DFT results

SiI3 adsorbed on Mo(321)
functional: rev-vdW-DF2
remark: some starts fell apart, so it may be short-lived
minimum bond length from adsorbed-species iodine to surface molybdenum: 2.82 Å
max. I-Si bond length (adsorbate): 2.86 Å